Task: estimate the r2SCAN ΔSCF result for the nearest metal to an H on metal at an O vacancy holding two H (charge 0) in amorphous In-Zn oxide (In:Zn = 5:1) (remark: not checked against measurements; a learned potential made the glass; some sites aren't minima in HSE06; some sites include a lasting rearrangement of the glass).
Answer: mean In 3d core-level binding-energy shift over 12 In sites (relative to the In mean in the defect-free film) 0.14 eV, In 3d CLS (min. of 12 In sites, site BE minus average In BE in the defect-free film) -0.05 eV, In 3d core-level binding energy shift relative to the In average in the defect-free film (maximum over 12 sites where the atom is In) 0.42 eV, 1σ of the In 3d CLS (N = 12 sites with In as that atom) 0.15 eV, site-averaged indium 3d core-electron binding energy shift (ΔCEBE) for the 6 sites bonded to 4 oxygen and 1 hydrogen atoms, relative to the indium mean in the defect-free film 0.20 eV and site-averaged indium 3d core-electron binding energy shift (ΔCEBE) for the 3 sites bonded to 5 oxygen and 1 hydrogen atoms, relative to the indium mean in the defect-free film 0.07 eV

Q: What does LAK ΔSCF on r2SCAN geometries give for a metal with a share of the trapped electrons at an O vacancy holding one H (charge -1; with two electrons trapped on metals) in amorphous indium gallium zinc oxide with an atomic ratio of In:Ga:Zn = 1:4:1 (remark: not checked against measurements; a learned potential made the glass; without the cell's charged background, about 0.2 eV higher per unit of positive charge; some sites may ionize in a larger cell; some sites include a lasting rearrangement of the glass; most sites are probably less stable than at charge +1)?
A: The In 3d CLS (min. of 11 In sites, site BE minus average In BE in the defect-free film) is -1.35 eV, the In 3d core-level binding energy shift relative to the In average in the defect-free film (maximum over 11 sites where the atom is In) is 0.12 eV, the avg. ΔBE(In 3d) (5 sites bonded to 4 O, vs. mean In BE of the defect-free film) is -0.33 eV, the avg. ΔBE(In 3d) (3 sites bonded to 5 O, vs. mean In BE of the defect-free film) is -0.86 eV, the mean Zn 2p core-level binding-energy shift over 4 Zn sites (relative to the Zn mean in the defect-free film) is -0.08 eV and the Zn 2p CLS (min. of 4 Zn sites, site BE minus average Zn BE in the defect-free film) is -0.57 eV.

Task: estimate the LAK ΔSCF on r2SCAN geometries result for an In atom (with a share of the trapped electrons; neighbours O at 2.20, 2.31, 2.38 and 2.39 Å; nearest metal Zn at 2.74 Å; 3.99 Å from the defect) at interstitial H (charge -1; as a hydroxyl; nearest metals Zn at 2.5 Å, Ga at 2.5 Å, Ga at 2.6 Å, Zn at 2.9 Å and Ga at 3.1 Å) in amorphous indium gallium zinc oxide with an atomic ratio of In:Ga:Zn = 1:2:1 (remark: not checked against measurements; a learned potential made the glass; it may ionize in a larger cell; metals trap two of the electrons, and in HSE06 such forms are almost never as stable as charge +1; includes a lasting rearrangement of the glass; without the cell's charged background, about 0.2 eV higher per unit of positive charge).
Answer: ΔBE(In 3d) relative to the In mean in the defect-free film -0.68 eV

Q: What does HSE06 ΔSCF on r2SCAN geometries give for an In atom (neighbours O at 2.08, 2.12, 2.15, 2.17, 2.35 and 2.39 Å; nearest metal In at 3.07 Å) in amorphous indium gallium zinc oxide with an atomic ratio of In:Ga:Zn = 4:1:1 (quenched, defect-free, sample ID 5) (remark: not checked against measurements; a learned potential made the glass)?
A: The ΔBE(In 3d) relative to the In mean in the defect-free film is -0.14 eV.